Simulation summary

formula; system; theory; remark; segregation energy from a substitutional site in bulk Rh (negative if bound) (most stable site) [eV]
F at the Σ5 (310)[001] symmetric tilt grain boundary in fcc Rh; one solute atom per 0.91 nm²; RPBE; the same calculation in r2SCAN missed its lab check; -1.33